DFT results

Compound  Space group  Case  Theory  Remark  Surface energy γ [J m⁻²]
monoclinic As<sub>2</sub>Se<sub>2</sub>S  C2/m  (401) slab  r2SCAN+rVV10  -  0.21
monoclinic BaMgCrF<sub>7</sub>  P2<sub>1</sub>/c  (10-2) slab  r2SCAN+U  -  0.56
ternary skutterudite Ge<sub>3</sub>Ir<sub>2</sub>Se<sub>3</sub>  -  (10-11) slab  DFT-r2SCAN  may be polar  0.99
rhombohedral ScInTe<sub>3</sub>  R3c  (11-20) slab  r2SCAN+rVV10  -  0.56
monoclinic ordered ZnSnAs<sub>1.5</sub>P<sub>0.5</sub>  C2  (101) slab  r2SCAN+rVV10  -  0.87
hexagonal ZrTi<sub>2</sub>N  P6<sub>3</sub>/mmc  (20-21) slab  DFT-r2SCAN  -  1.97
Th3In2C  Cmmm  (110) surface  DFT-r2SCAN  -  1.11
tetragonal NaMg<sub>4</sub>Sn<sub>2</sub>  P4<sub>2</sub>/mnm  (221) slab  DFT-r2SCAN  -  0.65
rhombohedral LiPd<sub>6</sub>In<sub>8</sub>  R-3  (3-1-21) slab  DFT-r2SCAN  -  1.01
orthorhombic CdInPS  Pmn2<sub>1</sub>  (100) slab  DFT-r2SCAN  -  0.59
monoclinic Ag<sub>2</sub>MgSiS<sub>4</sub>  Pc  (110) slab  r2SCAN+rVV10  -  0.51
monoclinic AuGaTeSe  Cc  (010) slab  r2SCAN+rVV10  -  0.43
monoclinic Zr<sub>2</sub>V<sub>2</sub>C<sub>3</sub>  C2/m  (101) slab  DFT-r2SCAN  -  2.34
monoclinic Sr<sub>2</sub>SiS<sub>4</sub>  P2<sub>1</sub>/m  (11-2) slab  DFT-r2SCAN  -  0.44
orthorhombic Ca<sub>3</sub>Pd<sub>2</sub>Ga<sub>2</sub>  Pbcm  (110) slab  DFT-r2SCAN  -  0.92
tetragonal Cd<sub>5</sub>OS<sub>4</sub>  I-4  (130) slab  DFT-r2SCAN  -  0.62
orthorhombic LaI<sub>2</sub>Br  Cmc2<sub>1</sub>  (011) slab  r2SCAN+rVV10  -  0.23
orthorhombic K<sub>2</sub>AgP  Cmcm  (310) slab  DFT-r2SCAN  -  0.52
ScTi3N4  Cmmm  (201) surface  DFT-r2SCAN  -  1.46
rhombohedral ordered SrZr<sub>0.2</sub>Ti<sub>0.8</sub>O<sub>3</sub>  R-3m  (12-35) slab  r2SCAN+rVV10  -  1.66
tetragonal Mg<sub>3</sub>Au<sub>2</sub>  I4/mmm  (105) slab  DFT-r2SCAN  -  0.86
TmNi₆Si₄(202̄1) slab  P6̄m2, no. 187  no spin  DFT-r2SCAN  -  1.75
tetragonal NiCu<sub>2</sub>Zn  P4/mmm  (111) slab, no spin  DFT-r2SCAN  -  1.65
tetragonal CaCoN  P4<sub>2</sub>/mmc  (100) slab  DFT-r2SCAN  -  1.55